DFT results

compound; symmetry; case; functional; result
BiFeO; C2/m; -; DFT (r2SCAN); calculated band gap E_g 0.0 eV
Y2Zr8O19; P-4m2; (102) facet; DFT (r2SCAN); surface energy σ 1.1 J/m2